Simulation summary

r2SCAN+rVV10 predicts that Ag2CdSnSe2S2 (Pm) has a mixing energy relative to Ag2CdSnS4 and Ag2CdSnSe4 in the Pm structure of 9.960 meV/atom.